1. Heusler Rh2MnGe: rVV10 ΔE_f -0.36 eV per atom
2. Cs2AgF4 in Cmce, #64: HSE06 ΔE_f -2.16 eV per atom
3. LiBa4Ta3O12 in P63mc, #186: r2SCANh ΔE_f -3.26 eV per atom
4. iron oxychloride in Pmmn, #59: PBE0 ΔE_f -1.49 eV per atom; vs lab value: formation enthalpy = -99.1 kcal/mol (298 K)